Ta at the Ru(0001)/TiN(111) coincidence interface with N-terminated TiN (substitutional at the Ru site under greatest compression, 1.01 nm² per solute, 16:13 supercell matching, rotation 13.9°, in-plane strain in TiN of 0.3% and 0.3%) was studied in r²SCAN (remark: not checked against measurements; an idealized interface, with no sites tried inside the TiN), where its segregation energy from a substitutional site in bulk Ru (negative if bound) equals -1.66 eV. Mo located at the Σ7 (0001) twist grain boundary of hcp Ru (solute on the Ru site 3.2 Å away from the interface plane, boundary area of 1.33 nm² per solute atom) was studied in r²SCAN (remark: this method missed its lab check), where its segregation energy from a substitutional site in bulk Ru (negative if bound) equals -0.05 eV.